With r2SCAN+SOC, we obtain for rhombohedral Cd₂Ir₃Zr₂ (R3̄m) (+1.2% [11̄00] uniaxial strain) a density of electronic states g(E) within roughly 0.2 eV on either side of the Fermi level of 0.461 states/eV per atom.
With DFT-PBEsol, we obtain for Sc3AsS2 (P-3m1) a density of electronic states g(E) within roughly 0.2 eV on either side of the Fermi level of 0.434 states/eV per atom, a polycrystalline shear modulus in the Voigt-Reuss-Hill approximation of 60.09 GPa, a polycrystalline Young's modulus (Hill) of 150.8 GPa, a c11 of 177.7 GPa, a c12 of 54.61 GPa and a c13 of 74.86 GPa.
Calculations on trigonal NbVW (P3̄m1) (+5.4% shear, axes [0001] and [11̄00]) with DFT (LDA) yield a density of electronic states g(E) within roughly 0.2 eV on either side of the Fermi level of 1.075 states/eV per atom, an elastic strain energy of 9.792 meV/atom and a shear stress component of 4.223 GPa.
Calculations on cubic CoFe₂ (Fd3̄m) with PBEsol+SOC yield a density of electronic states g(E) within roughly 0.2 eV on either side of the Fermi level of 1.305 states/eV per atom, a maximum local spin moment of 1.805 μB and a largest absolute orbital contribution to an atom's magnetic moment of 0.097 μB.
With PBEsol+SOC, we obtain for trigonal BaSe₃Y₂ (P3̄m1) (at the lattice parameters of BaLa₂Se₃) a density of electronic states g(E) within roughly 0.2 eV on either side of the Fermi level of 0.483 states/eV per atom.
With DFT-r2SCAN, we obtain for tetragonal Mg₂PtSiSr (I4mm) a density of electronic states g(E) within roughly 0.2 eV on either side of the Fermi level of 0.362 states/eV per atom, an orientationally averaged unscreened plasma frequency of 4.501 eV, an in-plane Drude plasma frequency of 3.303 eV, a c-axis Drude plasma frequency of 6.243 eV, a directionally averaged resistivity–mean free path product of 18.42 10⁻¹⁶ Ω m² and a ρλ perpendicular to the c-axis of 29.33 10⁻¹⁶ Ω m².
With DFT-HSE06, we obtain for Ge7C (Cm) a density of electronic states g(E) within roughly 0.2 eV on either side of the Fermi level of 0.029 states/eV per atom.
With DFT-PBEsol, we obtain for TiNiCo5 (P4/mmm) (on the lattice of TiNiPt5) (remark: doubtful) a density of electronic states g(E) within roughly 0.2 eV on either side of the Fermi level of 1.621 states/eV per atom, a spin polarization near EF of -82.81 % and a maximum local spin moment of 1.692 μB.